DFT results

barium aluminum tin hydride BaAlSnH (P3m1, no. 156) by PET-MAD-S 1.6 (machine-learned potential) => shear modulus (Hill average) 30.60 GPa, Young's modulus (Hill average) 73.89 GPa, elastic constant C11 99.98 GPa, elastic constant C12 20.81 GPa, elastic constant C13 24.72 GPa, elastic constant C33 52.91 GPa
Hf-Cu-Zn-Ga compound Hf4CuZnGa2 (R-3m, no. 166) by SevenNet-0 (machine-learned potential) => shear modulus (Hill average) 8.91 GPa, Young's modulus (Hill average) 26.10 GPa, elastic constant C11 148.6 GPa, elastic constant C12 114.2 GPa, elastic constant C13 106.0 GPa, elastic constant C33 160.3 GPa
Pt3PdCoNiGe6 (Pm, no. 6) by MACE-MPA-0 (machine-learned potential) => shear modulus (Hill average) 36.66 GPa, Young's modulus (Hill average) 101.0 GPa, highest zone-centre vibration of the computed cell 216.7 cm⁻¹, Poisson's ratio (Hill average) 0.377, longitudinal speed of sound in a polycrystal 4.056 km/s, transverse speed of sound in a polycrystal 1.801 km/s
Sr4AgAuO4F2 (C2/m, no. 12) by PBEsol => shear modulus (Hill average) 13.51 GPa, Young's modulus (Hill average) 37.63 GPa, highest zone-centre vibration of the computed cell 596.0 cm⁻¹, Poisson's ratio (Hill average) 0.393, longitudinal speed of sound in a polycrystal 3.708 km/s, transverse speed of sound in a polycrystal 1.559 km/s
tantalum tungsten nitride TaWN (P4/nmm, no. 129) by PET-OMat-S (machine-learned potential) => shear modulus (Hill average) 157.6 GPa, Young's modulus (Hill average) 405.6 GPa, elastic constant C11 508.9 GPa, elastic constant C12 272.2 GPa, elastic constant C13 189.1 GPa, elastic constant C33 534.3 GPa
zirconium tantalum niobium nitride ZrTaNbN (P4mm, no. 99), 1/1 superlattice by PET-OMat-S (machine-learned potential) => shear modulus (Hill average) 64.96 GPa, Young's modulus (Hill average) 174.7 GPa, highest zone-centre vibration of the computed cell 533.0 cm⁻¹, Poisson's ratio (Hill average) 0.345, longitudinal speed of sound in a polycrystal 5.206 km/s, transverse speed of sound in a polycrystal 2.533 km/s
ordered Cs1.5Rb0.5KBi (P3m1, no. 156) by PET-OMAD-S (machine-learned potential) => shear modulus (Hill average) 5.86 GPa, Young's modulus (Hill average) 14.55 GPa, elastic constant C11 18.91 GPa, elastic constant C12 6.20 GPa, elastic constant C13 4.08 GPa, elastic constant C33 18.42 GPa
gadolinium lutetium copper silicide GdLuCu2Si2 (P-3m1, no. 164), 1/1 superlattice by MACE-MPA-0 (machine-learned potential) => shear modulus (Hill average) 53.16 GPa, Young's modulus (Hill average) 132.6 GPa, highest zone-centre vibration of the computed cell 296.1 cm⁻¹, Poisson's ratio (Hill average) 0.247, longitudinal speed of sound in a polycrystal 4.507 km/s, transverse speed of sound in a polycrystal 2.611 km/s
FeNiGe2 (P6/mmm), 1 + 1 superlattice by PET-OMat-S (machine-learned potential) => shear modulus (Hill average) 66.77 GPa, Young's modulus (Hill average) 171.0 GPa, elastic constant C11 233.7 GPa, elastic constant C12 111.1 GPa, elastic constant C13 60.77 GPa, elastic constant C33 239.2 GPa
NiPtGe4 (P21212), 2 + 2 superlattice by SevenNet-0 (machine-learned potential) (remark: doubtful: it relaxed to a cell whose proportions differ from the given one's by over 8%) => shear modulus (Hill average) 17.79 GPa, Young's modulus (Hill average) 50.39 GPa, Poisson's ratio (Hill average) 0.416, longitudinal speed of sound in a polycrystal 3.776 km/s, transverse speed of sound in a polycrystal 1.432 km/s, elastic Debye temperature 186.8 K
CuBSeS (I2_12_12_1, no. 24), 1/1 superlattice by SevenNet-0+D3(BJ) (machine-learned potential) => shear modulus (Hill average) 31.45 GPa, Young's modulus (Hill average) 85.97 GPa, highest zone-centre vibration of the computed cell 583.1 cm⁻¹, Poisson's ratio (Hill average) 0.367, longitudinal speed of sound in a polycrystal 5.410 km/s, transverse speed of sound in a polycrystal 2.482 km/s
Cr-In compound Cr4In (I4/m, no. 87) by PET-OMat-S (machine-learned potential) (remark: not the ground state) => shear modulus (Hill average) 61.44 GPa, Young's modulus (Hill average) 165.7 GPa, elastic constant C11 245.9 GPa, elastic constant C12 154.7 GPa, elastic constant C13 131.2 GPa, elastic constant C33 321.7 GPa